Computed values

Task: estimate the r2SCAN result for SnMnCu2 [Fm-3m, No. 225].
Answer: shear modulus 31 GPa and tensile modulus 84 GPa

Q: What does r2SCAN give for In7Pt4La3 [C2/m, No. 12]?
A: The theoretical density is 10.24 g/cm³, the E_compound − E_competing phases is 10 meV atom⁻¹, the energy of cohesion is 4.55 eV per atom and the electronic density of states at the Fermi level N(EF) is 0.49 per eV per atom.

Q: What does HSE06 give for AuBiO3 [Pnma, No. 62]?
A: The computed Eg^dir is 2.05 eV.

Q: What does r2SCAN give for the (10-12) facet of TiZr2N [P63/mmc, No. 194]?
A: The surface energy σ is 1.74 J/m2.

Q: What does r2SCAN+rVV10 give for Al8Sb7N [F-43m, No. 216]?
A: The shear modulus is 26 GPa and the tensile modulus is 68 GPa.

Task: estimate the the study of a defect in DD-RSH-CAM (with r2SCAN's lattice and size correction) result for Zn on Si's site in 4H-SiC [P63mc].
Answer: EC − ED (DD-RSH-CAM) 3.12 eV, DD-RSH-CAM acceptor transition level of the defect relative to the valence band maximum 0.97 eV and depth of the deepest CTL from the closest band edge (DD-RSH-CAM functional) 1.47 eV

Q: What does HSE06 give for Ge [P43212, No. 96]?
A: The computed Eg^dir is 0.96 eV.

Task: estimate the spin-polarised G₀W₀@r2SCAN (with PBEsol+U's spin-orbit coupling added) result for CoMn2O4 [I41/amd] (start: r²SCAN).
Answer: fundamental gap from one-shot GW on top of r2SCAN with SOC included 1.75 eV, splitting between majority- and minority-spin CBMs in r²SCAN-based G0W0 with spin-orbit interaction 0.00 eV and E(lowest empty d) − E_CBM (G₀W₀/r²SCAN + SOC) 0.00 eV

Task: estimate the r2SCAN result for CsBSe3 [P21/c, No. 14].
Answer: computed band gap 2.02 eV

Q: What does vdW-DF-cx give for SnSi4Te4Se [R3m, No. 160]?
A: The magnetic moment is 0.00 μB per atom.

Task: estimate the r2SCAN result for Zn9Pd2Y [I41/amd, No. 141].
Answer: ΔEf -0.39 eV per atom

Task: estimate the r2SCAN+rVV10 result for Bi8Al15AgAs8 [C2, No. 5].
Answer: theoretical density 5.37 g/cm³, E_compound − E_competing phases 105 meV atom⁻¹, energy of cohesion 3.46 eV per atom and electronic density of states at the Fermi level N(EF) 0.12 per eV per atom

Task: estimate the r2SCAN result for pyrochlore Sn2Ho2O7.
Answer: theoretical density 8.13 g/cm³ and E_compound − E_competing phases -59 meV atom⁻¹

Q: What does G0W0 with spin-orbit coupling give for TaAlSrO5 [C2/c, No. 15]?
A: The computed band gap is 6.25 eV.

Q: What does r2SCAN give for MoNb2Ti [Fm-3m, No. 225]?
A: The cell volume per atom is 17.1 Å³ per atom.

Q: What does r2SCAN+rVV10 give for Sn2Te3 [Pnma, No. 62]?
A: The bulk elastic modulus is 26 GPa.